Calculated properties

| Formula | Symmetry | System | Theory | Remark | Result |
|---|---|---|---|---|---|
| α-quartz silica | - | Na_i defect, spin magnetic moments of 1 and 0 μB in charge states 0 and -1, respectively, metastable in charge state 0 | HISS + one-dimensional multiphonon theory with HSE06 coupling | one charge is never the lowest (negative U); near or past the s-wave limit, so it only shows fast capture; such values missed their lab check badly, and real capture can be far faster | electron trapping cross-section at room temperature, direct multiphonon mechanism, trap charge 0 before capture 2.9e-13 cm² |
| beta-silicon nitride | - | Pt_i defect, net spin moment: 0 μB for charge +2, 1 μB for charge +1 | HISS + one-dimensional multiphonon theory with HSE06 coupling | the spin is unsure; a lower electronic state was found; such values missed their lab check badly, and real capture can be far faster | direct MPE hole capture cross section at room temperature (initial charge +1) 1.6e-20 cm² |
| beta-Ga2O3 | C2/m | vacancy of O next to a vacancy of O, on the O site with 3 Ga neighbours at a mean 1.91 Å and the O site with 3 Ga neighbours at a mean 1.87 Å, net spin 1 μB at charge +3 and 0 μB at charge +2, in a metastable form at charge +3 | HISS + one-dimensional multiphonon theory with HSE06 coupling | one charge is never the lowest (negative U); the pair isn't bound at some charges; the host also self-traps holes; the repulsion is overstated; such values missed their lab check badly, and real capture can be far faster | direct MPE hole capture cross section at room temperature (initial charge +2) 4.5e-24 cm² |
| 4H-silicon carbide | - | Ir_i defect, spin magnetic moments of 1 and 0 μB in charge states +2 and +1, respectively, metastable in charge state +2 | r²SCAN + one-dimensional multiphonon theory with HSE06 coupling | one charge is never the lowest (negative U); such values missed their lab check badly, and real capture can be far faster | direct MPE hole capture cross section at room temperature (initial charge +1) 7.5e-19 cm² |
| wurtzite GaN | P63mc | Ga on N's site, net spin 3 μB at charge +1 and 2 μB at charge 0 | r²SCAN + one-dimensional multiphonon theory with HSE06 coupling | other routes probably dominate; such values missed their lab check badly, and real capture can be far faster | direct MPE hole capture cross section at room temperature (initial charge 0) 6.2e-22 cm² |
| monoclinic hafnium oxide | - | As_Hf defect, net spin moment: 0 μB for charge +1, 1 μB for charge 0 | HSE06 + one-dimensional multiphonon theory | one charge is never the lowest (negative U); the host also self-traps holes; such values missed their lab check badly, and real capture can be far faster | direct MPE hole capture cross section at room temperature (initial charge 0) 4e-18 cm²; direct MPE hole capture cross section at 150 K (initial charge 0) 2.3e-18 cm²; direct MPE hole capture cross section at 450 K (initial charge 0) 7.1e-18 cm²; hole trapping coefficient at room temperature via direct multiphonon emission, trap charge state 0 prior to capture 2.7e-11 cm³/s; Ea(σp) near 300 K, q = 0 before capture 0.03 eV |
| monoclinic ZrO2 | P21/c | Hg on Zr's site, net spin 0 μB at charge 0 and 1 μB at charge -1, in a metastable form at charge 0 | DD-r²SCAN + one-dimensional multiphonon theory with HSE06 coupling | a lower electronic state was found; one charge is never the lowest (negative U); the host also self-traps holes; near or past the s-wave limit, so it only shows fast capture; such values missed their lab check badly, and real capture can be far faster | direct MPE hole capture cross section at room temperature (initial charge -1) 2.3e-14 cm² |
| sapphire (alumina) | - | V_O defect, net spin moment: 1 μB for charge -1, 0 μB for charge -2 | r²SCAN + one-dimensional multiphonon theory with HSE06 coupling | one charge is never the lowest (negative U); one charge would lose its carrier to a band; such values missed their lab check badly, and real capture can be far faster | electron trapping cross-section at room temperature, direct multiphonon mechanism, trap charge -1 before capture 3.3e-24 cm² |
| InGaZnO4 | P2/m | Hf on In's site next to a vacancy of O, with its cations ordered, on the In site with 6 O neighbours at a mean 2.19 Å and the O site with 3 In + 1 Zn neighbours at a mean 2.12 Å, net spin 1 μB at charge +2 and 0 μB at charge +1, in a metastable form at charge +2 | r²SCAN + one-dimensional multiphonon theory with HSE06 coupling | one charge is never the lowest (negative U); the pair isn't bound at some charges; one vibration describes it poorly; from an extrapolated curve; other routes probably dominate; such values missed their lab check badly, and real capture can be far faster | direct MPE hole capture cross section at room temperature (initial charge +1) 6.8e-20 cm² |
| zinc blende gallium arsenide | F-43m | Ti_Ga defect, net spin moment: 0 μB for charge +1, 1 μB for charge 0 | r²SCAN + one-dimensional multiphonon theory with HSE06 coupling | other routes probably dominate; such values missed their lab check badly, and real capture can be far faster | electron trapping cross-section at room temperature, direct multiphonon mechanism, trap charge +1 before capture 1.1e-24 cm²; direct MPE hole capture cross section at room temperature (initial charge 0) 2.4e-21 cm² |
| wurtzite aluminum nitride | P6_3mc | H_i defect, net spin moment: 1 μB for charge 0, 0 μB for charge -1 | HISS + one-dimensional multiphonon theory with HSE06 coupling | one charge is never the lowest (negative U); such values missed their lab check badly, and real capture can be far faster | electron trapping cross-section at room temperature, direct multiphonon mechanism, trap charge 0 before capture 1e-20 cm² |
| CuAu-I ordered InGaAs2 | P-4m2 | Ir_Ga defect, net spin moment: 1 μB for charge +1, 2 μB for charge 0 | HISS + one-dimensional multiphonon theory with HSE06 coupling | the spin is unsure; from an extrapolated curve; such values missed their lab check badly, and real capture can be far faster | direct MPE hole capture cross section at room temperature (initial charge 0) 5.3e-15 cm² |
| diamond-cubic Ge | Fd-3m | Ir on Ge's site, net spin 0 μB at charge +1 and 1 μB at charge 0 | r²SCAN + one-dimensional multiphonon theory with HSE06 coupling | other routes probably dominate; such values missed their lab check badly, and real capture can be far faster | direct MPE hole capture cross section at room temperature (initial charge 0) 2.5e-16 cm² |
| carbon | Fd-3m | F_C defect, net spin moment: 2 μB for charge -1, 1 μB for charge -2 | HSE06 + one-dimensional multiphonon theory | from an extrapolated curve; such values missed their lab check badly, and real capture can be far faster | electron trapping cross-section at room temperature, direct multiphonon mechanism, trap charge -1 before capture 3.1e-19 cm²; electron trapping cross-section at 150 K, direct multiphonon mechanism, trap charge -1 before capture 3.5e-20 cm²; electron trapping cross-section at 450 K, direct multiphonon mechanism, trap charge -1 before capture 7.9e-19 cm²; direct multiphonon electron capture coefficient at room temperature for the defect in charge state -1 5.2e-12 cm³/s; thermal activation energy of σn near 300 K, electron capture at q = -1 0.07 eV |
| diamond cubic Si | Fd-3m | Al on Si's site next to Au on Si's site, net spin 1 μB at charge -1 and 0 μB at charge -2 | HSE06 + one-dimensional multiphonon theory | such values missed their lab check badly, and real capture can be far faster | electron trapping cross-section at room temperature, direct multiphonon mechanism, trap charge -1 before capture 4e-17 cm²; electron trapping cross-section at 150 K, direct multiphonon mechanism, trap charge -1 before capture 2.1e-17 cm²; electron trapping cross-section at 450 K, direct multiphonon mechanism, trap charge -1 before capture 4.8e-17 cm²; direct multiphonon electron capture coefficient at room temperature for the defect in charge state -1 8.3e-10 cm³/s; thermal activation energy of σn near 300 K, electron capture at q = -1 0.02 eV |
| zincite (zinc oxide) | - | N_i defect, net spin moment: 2 μB for charge +1, 1 μB for charge 0 | DD-r²SCAN + one-dimensional multiphonon theory with HSE06 coupling | from an extrapolated curve; other routes probably dominate; such values missed their lab check badly, and real capture can be far faster | electron trapping cross-section at room temperature, direct multiphonon mechanism, trap charge +1 before capture 2.8e-17 cm² |